Calculated properties

Task: estimate the AMSET (on r²SCAN's bands) result for Cd₃MgS₄ (I-42m) (light: 450, lifetime: 1, gap: HSE06, bands: semilocal).
Answer: electron mobility μn in the solar cell 175.5 cm² V⁻¹ s⁻¹ and μh in the photovoltaic cell 11.3 cm² V⁻¹ s⁻¹

Task: estimate the r2SCAN meta-GGA result for a (301)-oriented AlLiPd₂ surface (I4/mmm).
Answer: surface energy σ 1.44 J/m^2